At the r²SCAN level, tetragonal Ag3Zn4 [I4/mmm] shows an average QTAIM charge of Ag of -0.16 e and an average QTAIM charge of Zn of 0.12 e.
According to r2SCAN+U, tetragonal K3Mn2Cl2F5 [I4/mmm] has an average QTAIM charge of K of 0.88 e, an average QTAIM charge of Mn of 1.61 e, an average QTAIM charge of Cl of -0.80 e and an average QTAIM charge of F of -0.85 e.
At the r²SCAN level, monoclinic Li5RhO4 [P2/m] shows an average QTAIM charge of Li of 0.88 e, an average QTAIM charge of Rh of 1.20 e and an average QTAIM charge of O of -1.40 e.
At the r²SCAN level, MnNiRuSi [F-43m] shows an average QTAIM charge of Mn of 0.77 e, an average QTAIM charge of Ni of -0.20 e, an average QTAIM charge of Ru of -0.89 e and an average QTAIM charge of Si of 0.33 e.
According to r2SCAN+rVV10, K2Sb2Se5 [P-1] has an average QTAIM charge of K of 0.83 e, an average QTAIM charge of Sb of 0.93 e and an average QTAIM charge of Se of -0.70 e.
According to r2SCAN+rVV10, triclinic C8H14S4 [P-1] has an average QTAIM charge of C of -0.07 e, an average QTAIM charge of H of 0.05 e and an average QTAIM charge of S of -0.02 e.
At the r2SCAN+rVV10 level, orthorhombic Cs2MnSnTe4 [Fddd] shows an average QTAIM charge of Cs of 0.79 e, an average QTAIM charge of Mn of 0.93 e, an average QTAIM charge of Sn of 0.74 e and an average QTAIM charge of Te of -0.81 e.
According to r²SCAN, TlMgPS4 [P21/m] has an average QTAIM charge of Tl of 0.71 e, an average QTAIM charge of Mg of 1.72 e, an average QTAIM charge of P of 1.60 e and an average QTAIM charge of S of -1.01 e.
According to r²SCAN, orthorhombic LaPdAu [Cmcm] has an average QTAIM charge of La of 1.58 e, an average QTAIM charge of Pd of -0.86 e and an average QTAIM charge of Au of -0.73 e.
At the r2SCAN+U level, rhombohedral Pu7AsBr12 [R-3] shows an average QTAIM charge of Pu of 1.53 e, an average QTAIM charge of As of -1.79 e and an average QTAIM charge of Br of -0.74 e.
At the r²SCAN level, tetragonal Th2BeC2 [I4/mmm] shows an average QTAIM charge of Th of 1.82 e, an average QTAIM charge of Be of 1.40 e and an average QTAIM charge of C of -2.52 e.
According to r²SCAN, monoclinic VMo2S4 [C2/m] has an average QTAIM charge of V of 1.33 e, an average QTAIM charge of Mo of 1.23 e and an average QTAIM charge of S of -0.95 e.
According to r²SCAN, monoclinic Sc2Mo2C3 [C2/m] has an average QTAIM charge of Sc of 1.67 e, an average QTAIM charge of Mo of 0.93 e and an average QTAIM charge of C of -1.73 e.
At the r²SCAN level, Ta2NbWCo2 [Fmm2] shows an average QTAIM charge of Ta of 0.76 e, an average QTAIM charge of Nb of 0.93 e, an average QTAIM charge of W of -0.17 e and an average QTAIM charge of Co of -1.14 e.
At the r²SCAN level, WIr5Ga4 [P4/mmm] shows an average QTAIM charge of W of 1.04 e, an average QTAIM charge of Ir of -0.89 e and an average QTAIM charge of Ga of 0.86 e.
According to r²SCAN, monoclinic Ti3NbMn [C2/m] has an average QTAIM charge of Ti of 0.83 e, an average QTAIM charge of Nb of -0.82 e and an average QTAIM charge of Mn of -1.66 e.
According to r²SCAN, orthorhombic Sc4RhZn3 [Pmmm] has an average QTAIM charge of Sc of 1.48 e, an average QTAIM charge of Rh of -2.00 e and an average QTAIM charge of Zn of -1.31 e.
At the r²SCAN level, orthorhombic HfNiGa4 [Cmcm] shows an average QTAIM charge of Hf of 1.51 e, an average QTAIM charge of Ni of -0.78 e and an average QTAIM charge of Ga of -0.18 e.
According to r²SCAN, tetragonal La2Rh4SnP3 [P-4m2] has an average QTAIM charge of La of 1.58 e, an average QTAIM charge of Rh of -0.52 e, an average QTAIM charge of Sn of 0.52 e and an average QTAIM charge of P of -0.53 e.
According to r²SCAN, Sc5Co4Ru [P4/mmm] has an average QTAIM charge of Sc of 1.43 e, an average QTAIM charge of Co of -1.38 e and an average QTAIM charge of Ru of -1.65 e.
According to r²SCAN, Sr4PdZn [C2/c] has an average QTAIM charge of Sr of 1.06 e, an average QTAIM charge of Pd of -2.41 e and an average QTAIM charge of Zn of -1.83 e.
At the r2SCAN+U level, monoclinic MgMnV2O6 [Cm] shows an average QTAIM charge of Mg of 1.76 e, an average QTAIM charge of Mn of 1.54 e, an average QTAIM charge of V of 2.19 e and an average QTAIM charge of O of -1.28 e.
At the r²SCAN level, monoclinic La5Au [Cm] shows an average QTAIM charge of La of 0.35 e and an average QTAIM charge of Au of -1.75 e.
At the r²SCAN level, monoclinic Ca2MoN3 [C2/c] shows an average QTAIM charge of Ca of 1.48 e, an average QTAIM charge of Mo of 1.80 e and an average QTAIM charge of N of -1.59 e.
According to r²SCAN, tetragonal Nb2GeSiSb2 [P-4m2] has an average QTAIM charge of Nb of 0.94 e, an average QTAIM charge of Ge of -0.51 e, an average QTAIM charge of Si of -0.35 e and an average QTAIM charge of Sb of -0.51 e.
At the r²SCAN level, trigonal Sc3AgZn8 [P3m1] shows an average QTAIM charge of Sc of 1.47 e, an average QTAIM charge of Ag of -0.44 e and an average QTAIM charge of Zn of -0.50 e.
According to r²SCAN, Zr2BiAs [R-3m] has an average QTAIM charge of Zr of 1.53 e, an average QTAIM charge of Bi of -1.23 e and an average QTAIM charge of As of -1.83 e.
At the r²SCAN level, hexagonal Zr3Pd2PtAl3 [P-62m] shows an average QTAIM charge of Zr of 1.64 e, an average QTAIM charge of Pd of -2.49 e, an average QTAIM charge of Pt of -3.67 e and an average QTAIM charge of Al of 1.25 e.
According to r²SCAN, orthorhombic Mg2RuB6 [Pbam] has an average QTAIM charge of Mg of 1.70 e, an average QTAIM charge of Ru of -0.06 e and an average QTAIM charge of B of -0.56 e.
At the r²SCAN level, tetragonal La2Pd3ZnGe4 [P-4m2] shows an average QTAIM charge of La of 1.59 e, an average QTAIM charge of Pd of -0.80 e, an average QTAIM charge of Zn of 0.12 e and an average QTAIM charge of Ge of -0.22 e.
At the r²SCAN level, tetragonal Ca2Pt3CuSn4 [P-4m2] shows an average QTAIM charge of Ca of 1.46 e, an average QTAIM charge of Pt of -1.43 e, an average QTAIM charge of Cu of -0.24 e and an average QTAIM charge of Sn of 0.40 e.
According to r2SCAN+rVV10, monoclinic Rb2SnTeS2 [C2/m] has an average QTAIM charge of Rb of 0.82 e, an average QTAIM charge of Sn of 1.32 e, an average QTAIM charge of Te of -0.82 e and an average QTAIM charge of S of -1.07 e.